Computed values

Formula; Case; Functional; Remark; Electronic energy of the singlet state with respect to the triplet state [eV]
gaseous Ta(OMe)2⁺; triplet, cation of: dimethoxotantalum; r2SCAN-D4//ωB97X-D3(BJ); "the singlet is spin-contaminated, so the true gap may differ much; a ground state's spin is unsure"; 0.02